Computed values

HfScZn4 (P63mc)
functional: PET-OMAD-S (machine-learned potential)
B0: 98 GPa

Hf2SnV2Se10 (P-3m1)
functional: HSEsol
magnetic moment: 0.13 μ_B/atom

Se2Te (C2)
functional: rev-vdW-DF2
remark: doubtful: the gap is so narrow that the bands may be inverted
electron effective mass m*: 0.06 m0

C6H14Se5 (C2), under 3 GPa pressure
functional: DSH
calculated bandgap: 4.90 eV

Nb5Ir7 (Pmm2)
functional: mTASK
calculated bandgap: 0.00 eV

LaYO3 (P-6m2), -0.8% biaxial strain in the (0001) plane
functional: RS-DDH
calculated minimum vertical band gap: 4.428 eV

BaCaPH (P6_3mc)
functional: MACE-MPA-0 (machine-learned potential)
lowest zone-centre optic mode frequency (negative when imaginary): 57.87 cm^-1

CdMg2S2Se (R3m)
functional: DFT (PBEsol)
B0: 55 GPa

Sc4RhCo2Mg (R-3m)
functional: HSE06 hybrid DFT
formation energy from the elements: -0.35 eV atom⁻¹

post-aragonite calcium carbonate
functional: HSE06 hybrid DFT
calculated minimum vertical band gap: 6.409 eV

C5H8F4N2O (C2/c), at 2 GPa
functional: rVV10
lowest zone-centre optic mode frequency (negative when imaginary): 40.89 cm^-1

CdCu2O3 (Pmmn), at the lattice parameters of SrCu2O3
functional: DFT (PBEsol)
average nearest-neighbor distance ⟨dNN⟩: 2.018 Å
⟨dNN⟩ (Cd site, 8-fold coordination): 2.630 Å